First-principles data

* Cs2Hg3Ge2S8 (P-1): r2SCAN+rVV10 first-order pressure coefficient of the electronic gap 51.9 meV/GPa, calculated change in band gap per unit volumetric strain -1.02 eV, calculated hydrostatic deformation potential of the lowest direct gap (dE/d ln V) -1.02 eV, K 19.7 GPa
* BaMg2Zn2Sn2 (R-3m): r²SCAN DOS at the Fermi level 0.21 per eV per atom
* Sc2PtGe2 (P4/mbm): r²SCAN V/N 18 A^3/atom
* BaPdF5 (P-1): r²SCAN mean Bader atomic volume of barium 23.2 Å^3, mean Bader atomic volume of palladium 13.5 Å^3, mean Bader atomic volume of fluorine 13.4 Å^3